At the optB88-vdW//r²SCAN+rVV10 level, the reaction O-H* + MoCl5 → O-MoCl4* + HCl at a full inhibitor layer of pivalic acid (bound by tBuCOOH + OH* → C5H9O2* + H2O; 2.8 per nm²) on amorphous SiO2 with 4.1 OH per nm² (1.45 nm² cell) (remark: not checked against measurements; one patch of a glass that a learned potential made; the slab has a lower form) shows a transition-state level, with the zero of energy at the separated reactants of 0.76 eV, an activation energy E_a referenced to the adsorbed state of 1.88 eV, a change in transition-state energy due to the inhibitor (inhibited − uninhibited, most favorable site on each) of 1.38 eV, a reaction energy to the adsorbed products, relative to the separated reactants of -0.77 eV and an overall reaction energy, separated reactants to separated products of -0.45 eV.
At the optB88-vdW//r²SCAN+rVV10 level, the reaction [C6H4N3]* + Mo(CO)6 → [C6H4N3]Mo(CO)5* + CO at a full inhibitor layer of benzotriazole (bound by benzotriazole + NH2* → C6H4N3* + NH3; 3.4 per nm²), less one molecule per cell, on amorphous Si3N4 with 4.3 NH2 and 4.3 NH per nm² (1.16 nm² cell) (remark: not checked against measurements; an unconfirmed saddle; its edge-sharing tetrahedra may be unusually reactive; one patch of a glass that a learned potential made; the slab has a lower form) shows a transition-state level, with the zero of energy at the separated reactants of 0.43 eV and an activation energy E_a referenced to the adsorbed state of 1.33 eV.
At the optB88-vdW//r²SCAN+rVV10 level, the reaction RuCpEt(CO)2 → Ru(C5H5)Et(CO)* + CO* (RuCpEt(CO)2 = dicarbonyl(cyclopentadienyl)(ethyl)ruthenium) at a full inhibitor layer of aniline (bound by aniline → C6H6N* + ½ H2; 1.9 per nm²) on bare Ru(0001) surface (1.57 nm² cell) (remark: not checked against measurements; the inhibitors move aside, over an unknown barrier) shows a transition-state level, with the zero of energy at the separated reactants of -1.39 eV, an activation energy E_a referenced to the adsorbed state of 0.05 eV, a change in transition-state energy due to the inhibitor (inhibited − uninhibited, most favorable site on each) of 1.17 eV and a reaction energy to the adsorbed products, relative to the separated reactants of -1.64 eV.
According to r²SCAN+rVV10, the reaction Si-O + H2S → Si-SH + H-O of one molecule with one Si-O bond in low-k organosilicate glass (SiCOH) with a 2:3 CH3:Si ratio (Si₂₇C₁₈O₄₅H₅₄ supercell) (at one 1.62 Å bond picked as typical, with the attacked Si bonded to 4 O, and the leaving O to 2 Si at an angle of 139° to the bond) (remark: barely checked against measurements; the glass is a bond-switching model; probably about 0.2 eV too low, to judge by coupled cluster on molecules) has a TS energy (relative to the isolated molecule and bare glass) of 1.82 eV and a ΔE‡ relative to the molecule's lowest minimum beside the bond of 2.19 eV.
According to rev-vdW-DF2//r²SCAN+rVV10, the reaction O-H* + HfI4 → O-HfI3* + HI at a full inhibitor layer of butanethiol (bound by BuSH + OH* → C4H9S* + H2O; 3.3 per nm²) on amorphous HfO₂ with 6.7 OH per 100 Å² of surface (1.19 nm² cell) (remark: not checked against measurements; one patch of a glass that a learned potential made) has a transition-state level, with the zero of energy at the separated reactants of 0.43 eV, an activation energy E_a referenced to the adsorbed state of 1.39 eV, a change in transition-state energy due to the inhibitor (inhibited − uninhibited, most favorable site on each) of 2.16 eV, a reaction energy to the adsorbed products, relative to the separated reactants of 0.22 eV and an overall reaction energy, separated reactants to separated products of 0.34 eV.
At the r²SCAN+rVV10 level, the reaction O-H* + Ru(EtCp)2 → O-Ru(EtCp)* + EtCpH (Ru(EtCp)2 = bis(ethylcyclopentadienyl)ruthenium) at a full inhibitor layer of acetic acid (bound by AcOH + OH* → C2H3O2* + H2O; 4.5 per nm²), less one molecule per cell, on monoclinic ZrO₂(1̄11), hydroxylated (4.5 bridging OH per nm²) (1.33 nm² cell) (remark: not checked against measurements) shows a transition-state level, with the zero of energy at the separated reactants of 1.93 eV, an activation energy E_a referenced to the adsorbed state of 3.06 eV, a change in transition-state energy due to the inhibitor (inhibited − uninhibited, most favorable site on each) of 1.14 eV, a reaction energy to the adsorbed products, relative to the separated reactants of 1.06 eV and an overall reaction energy, separated reactants to separated products of 1.47 eV.
According to r²SCAN+rVV10, the reaction Si-CH3 + NH3 → Si-NH2 + CH4 of one molecule with one Si-CH3 bond in amorphous SiC:H with a hydrogen content of 42 at.% (simulation cell Si₄₀C₄₄H₆₀) (at one 1.88 Å bond picked as typical, with the attacked Si bonded to 4 C, and the leaving C to 3 H and 1 Si at angles of 106°, 108° and 120° to the bond) (remark: barely checked against measurements; the glass is a bond-switching model; probably about 0.2 eV too low, to judge by coupled cluster on molecules) has a TS energy (relative to the isolated molecule and bare glass) of 2.52 eV and a ΔE‡ relative to the molecule's lowest minimum beside the bond of 2.56 eV.
According to optB88-vdW//r²SCAN+rVV10, the reaction O-[C6H11]* + HfCl4 → O-HfCl3* + [C6H11]Cl at a full inhibitor layer of 3-hexyne (bound by hexyne + H* → C6H11*; 2.7 per nm²), less one molecule per cell, on amorphous TiO₂ with 4.1 OH per 100 Å² of surface (1.46 nm² cell) (remark: not checked against measurements; from a constrained structure, not a true saddle; one patch of a glass that a learned potential made) has a transition-state level, with the zero of energy at the separated reactants of -0.19 eV and an activation energy E_a referenced to the adsorbed state of 1.96 eV.
At the optB88-vdW//r²SCAN+rVV10 level, the reaction HBpin → B(pin)* + H* (HBpin = pinacolborane) on amorphous Al₂O₃ with 7.2 OH per 100 Å² of surface (1.11 nm² cell) (remark: r2SCAN+rVV10 missed its lab check on barriers; one patch of a glass that a learned potential made; the slab has a lower form) shows a transition-state level, with the zero of energy at the separated reactants of -0.57 eV.
According to rev-vdW-DF2//r²SCAN+rVV10, the reaction Ru(tmm)(CO)3 → Ru(tmm)(CO)2* + CO* (Ru(tmm)(CO)3 = tricarbonyl(trimethylenemethane)ruthenium) at a full inhibitor layer of 2,2,6,6-tetramethyl-3,5-heptanedione (enol) (bound by Hthd → C11H19O2* + ½ H2; 1.3 per nm²), less one molecule per cell, on bare Cu(111) surface (1.48 nm² cell) (remark: not checked against measurements; an unconfirmed saddle; the inhibitors move aside, over an unknown barrier) has a transition-state level, with the zero of energy at the separated reactants of -0.21 eV, an activation energy E_a referenced to the adsorbed state of 0.47 eV and a change in transition-state energy due to the inhibitor (inhibited − uninhibited, most favorable site on each) of -0.14 eV.
According to rev-vdW-DF2 on r²SCAN+rVV10 geometries, the reaction Si-O + HF → Si-F + H-O of one molecule with one Si-O bond in a-SiOₓ (x = 1.5, Si₄₄O₆₆ model) (at one 1.64 Å bond picked as typical, with the attacked Si bonded to 4 O, and the leaving O to 2 Si at an angle of 124° to the bond) (remark: barely checked against measurements; the glass is a bond-switching model; probably about 0.2 eV too low, to judge by coupled cluster on molecules; the highest of 2 saddles) has a TS energy (relative to the isolated molecule and bare glass) of 1.12 eV and a ΔE‡ relative to the molecule's lowest minimum beside the bond of 1.59 eV.
At the HSE06-D3(BJ)//r²SCAN+rVV10 level, the reaction O-H* + MoO2Br2 → O-MoO2Br* + HBr on Cu₂O(100) with bridging OH at an areal density of 5.6/nm², standing in for copper's native oxide (1.43 nm² cell) (remark: r2SCAN+rVV10 missed its lab check on barriers; the path was followed in a higher electronic state) shows a transition-state level, with the zero of energy at the separated reactants of -0.62 eV.
At the r²SCAN+rVV10 level, the reaction RuO4 → RuO3* + O* at a full inhibitor layer of 1,2,4-triazole (bound by triazole → C2H2N3* + ½ H2; 5.6 per nm²), less one molecule per cell, on clean (100) surface of TiN (1.78 nm² cell) (remark: not checked against measurements; from a constrained structure, not a true saddle) shows a transition-state level, with the zero of energy at the separated reactants of -5.01 eV, an activation energy E_a referenced to the adsorbed state of 0.55 eV and a change in transition-state energy due to the inhibitor (inhibited − uninhibited, most favorable site on each) of 1.98 eV.
According to rev-vdW-DF2//r²SCAN+rVV10, the reaction HfCl4 → HfCl3* + Cl* at a full inhibitor layer of acetylacetone (enol) (bound by Hacac → C5H7O2* + H*; 2.6 per nm²) on bare C54-TiSi2(001) (1.57 nm² cell) (remark: not checked against measurements; an unconfirmed saddle; other bonds change too; the inhibitors move aside, over an unknown barrier; the slab has a lower form) has a transition-state level, with the zero of energy at the separated reactants of 0.56 eV, an activation energy E_a referenced to the adsorbed state of 0.92 eV and a change in transition-state energy due to the inhibitor (inhibited − uninhibited, most favorable site on each) of 3.78 eV.
According to r²SCAN+rVV10, the reaction [C2H3O2]* + Ru(tmm)(CO)3 → [C2H3O2]Ru(tmm)(CO)2* + CO (Ru(tmm)(CO)3 = tricarbonyl(trimethylenemethane)ruthenium) at a full inhibitor layer of acetic acid (bound by AcOH + OH* → C2H3O2* + H2O; 4.1 per nm²) on a-MoO₃ surface (4.1 OH nm⁻²) representing the native oxide of molybdenum (1.46 nm² cell) (remark: not checked against measurements; a structure isn't fully relaxed; from a constrained structure, not a true saddle; one patch of a glass that a learned potential made; the reference layer relaxed to a lower form) has a transition-state level, with the zero of energy at the separated reactants of 1.22 eV and an activation energy E_a referenced to the adsorbed state of 1.83 eV.
At the optB88-vdW//r²SCAN+rVV10 level, the reaction MoCl5 → MoCl4* + Cl* at a full inhibitor layer of acetylacetone (enol) (bound by Hacac → C5H7O2* + ½ H2; 2.7 per nm²) on bare Co(0001) (1.47 nm² cell) (remark: not checked against measurements; the top may be a constrained point on the way into the layer) shows a transition-state level, with the zero of energy at the separated reactants of -1.00 eV.
At the rev-vdW-DF2//r²SCAN+rVV10 level, the reaction Mo(CO)6 → Mo(CO)5* + CO* at a full inhibitor layer of methanesulfonic acid (bound by MeSO3H → CH3SO3* + ½ H2; 6.1 per nm²) on bare W(110) surface (1.48 nm² cell) (remark: not checked against measurements; from a constrained structure, not a true saddle) shows a transition-state level, with the zero of energy at the separated reactants of 7.66 eV, an activation energy E_a referenced to the adsorbed state of 7.95 eV and a change in transition-state energy due to the inhibitor (inhibited − uninhibited, most favorable site on each) of 12.50 eV.
According to PBE0-D3(BJ) on r²SCAN+rVV10 geometries, the reaction B-N + H2O → B-OH + H-N of one molecule with one B-N bond in amorphous SiBCN with 8% H (modelled as Si28B24N54C8H10) (mean over 3 typical bonds) (remark: barely checked against measurements; the glass is a bond-switching model; this glass's gap and easiest reactions may be those of defects; probably about 0.2 eV too low, to judge by coupled cluster on molecules; many such bonds gave no path; at some sites the attacked bond doesn't fully break) has a TS energy (relative to the isolated molecule and bare glass) of 0.95 eV and a ΔE‡ relative to the molecule's lowest minimum beside the bond of 1.56 eV.
According to r²SCAN+rVV10, the reaction Si-O + H2O → Si-OH + H-O of one molecule with one Si-O bond in organosilicate glass (SiCOH) with 25% of its bridges as Si-CH₂-Si (Si₃₂C₁₆O₄₈H₃₂ model) (at one 1.63 Å bond picked as typical, with the attacked Si bonded to 2 O and 2 C, and the leaving O to 2 Si at an angle of 145° to the bond) (remark: barely checked against measurements; the glass is a bond-switching model; probably about 0.2 eV too low, to judge by coupled cluster on molecules) has a TS energy (relative to the isolated molecule and bare glass) of 1.42 eV and a ΔE‡ relative to the molecule's lowest minimum beside the bond of 1.97 eV.
At the rev-vdW-DF2//r²SCAN+rVV10 level, the reaction Ru(tmm)(CO)3 → Ru(tmm)(CO)2* + CO (Ru(tmm)(CO)3 = tricarbonyl(trimethylenemethane)ruthenium) at a full inhibitor layer of acetic acid (bound by AcOH + OH* → C2H3O2* + H2O; 5.7 per nm²) on w-CoO(0001) with a bridging OH density of 5.7 × 10¹⁴ cm⁻² (Co native oxide model) (1.40 nm² cell) (remark: not checked against measurements; from a constrained structure, not a true saddle; this method nearly closes the oxide's gap) shows a transition-state level, with the zero of energy at the separated reactants of 5.06 eV, an activation energy E_a referenced to the adsorbed state of 5.42 eV and a change in transition-state energy due to the inhibitor (inhibited − uninhibited, most favorable site on each) of 4.15 eV.